First-principles data

| formula | space group | case | method | result |
|---|---|---|---|---|
| delafossite CoO2Pd | R-3m, no. 166 | -1.2% equibiaxial strain in (0001) | GGA-PBEsol | volume 9.9 Å^3/atom |
| NiTa | P2_1/m, no. 11 | - | HSE06 | density of states within about 0.2 eV of the Fermi energy 0.659 states/eV per atom; Fermi-surface average of v_F 4.164 10⁵ m/s |